First-principles data

formula & symmetry & functional & splitting of the top two valence bands [eV] \\
\hline
monoclinic CsF$_{8}$Hg$_{2}$Tl & P2/m, monoclinic & DFT (r2SCAN) & 0.02 \\
cubic Ba$_{2}$O$_{6}$SrW & Fm$\bar{3}$m, cubic & DFT (r2SCAN) & 0.00 \\
CsCaI2Br & P4/mmm, No. 123 & r2SCAN+rVV10 & 0.08 \\
RbTlPbBr6 & P312 & r2SCAN+rVV10 & 0.51 \\
orthorhombic CsKO$_{3}$Pb & Cmcm, orthorhombic & DFT (r2SCAN) & 0.01 \\
pre-perovskite lead(II) titanate & I4/m, tetragonal & DFT (r2SCAN) & 0.57 \\
triclinic C$_{11}$H$_{16}$N$_{2}$O$_{2}$S & P$\bar{1}$, triclinic & r2SCAN+rVV10 & 0.13 \\
monoclinic Ge$_{2}$MgO$_{5}$ & C2/c, monoclinic & DFT (r2SCAN) & 0.10 \\
trigonal BrH$_{2}$I$_{3}$Nd$_{2}$ & P3m1, trigonal & r2SCAN+rVV10 & 0.17 \\
KGeSb & R3m & r2SCAN+rVV10 & 0.47 \\
orthorhombic I$_{3}$KTl$_{2}$ & Immm, orthorhombic & r2SCAN+rVV10 & 0.35 \\
orthorhombic AgBi$_{2}$InSe$_{5}$ & Cmc2$_{1}$, orthorhombic & r2SCAN+rVV10 & 0.00 \\
rhombohedral Ho$_{3}$Li$_{3}$S$_{8}$Zr & R$\bar{3}$m, rhombohedral & DFT (r2SCAN) & 0.03 \\
rhombohedral F$_{6}$SeSr & R$\bar{3}$m, rhombohedral & DFT (r2SCAN) & 2.06 \\
Fr2ZrI6 & Fm-3m & r2SCAN+rVV10 & 0.00 \\
orthorhombic K$_{2}$O$_{22}$U$_{7}$ & Pbam, orthorhombic & DFT (r2SCAN) & 0.00 \\
monoclinic CuScSe$_{3}$Sn & P2$_{1}$/m, monoclinic & DFT (r2SCAN) & 0.06 \\
tetragonal BNbO$_{4}$ & I$\bar{4}$, tetragonal & DFT (r2SCAN) & 0.00 \\
orthorhombic trigallium heptachloride (Ga$_{3}$Cl$_{7}$) & Pna2$_{1}$, orthorhombic & r2SCAN+rVV10 & 0.03 \\
FrYPo2 & P63/mmc & r2SCAN+rVV10 & 0.00 \\
γ-elemental nitrogen & - & r2SCAN+rVV10 & 0.00 \\
monoclinic Br$_{4}$ClLiPb$_{2}$ & C2/m, monoclinic & r2SCAN+rVV10 & 0.12 \\
tetragonal C$_{16}$H$_{24}$AgKN$_{4}$O$_{12}$ & I4/m, tetragonal & r2SCAN+rVV10 & 0.10 \\
rhombohedral Na$_{3}$O$_{8}$SnTl$_{3}$ & R$\bar{3}$m, rhombohedral & DFT (r2SCAN) & 0.00 \\